Calculated properties

Hg3Mg4P16Si8Sr (No. 82) by r²SCANh → computed band gap 2.1 eV
NdGaO3 (Pnma) by HSE06 hybrid DFT (remark: 4f levels left out) → computed band gap 5.6 eV; vs lab value: band gap 3.8 eV (single crystal)
GeO32Sn3Sr24 (No. 221) by r²SCANh → computed band gap 3.4 eV
Ba2PrGaS5 (Fmmm) by HSE06 hybrid DFT (remark: 4f levels left out) → computed band gap 2.5 eV
Br2CsF (No. 123) by HSE06+D3 → computed band gap 3.2 eV
MgO6Si2V (No. 15) by r2SCAN meta-GGA → computed band gap 1.7 eV
Br6Cs2LiSb (No. 225) by HSE06 hybrid DFT → computed band gap 3.0 eV
defect chalcopyrite CdGa2Te4 (I-4) by DD-r²SCANH with spin-orbit coupling → computed band gap 1.9 eV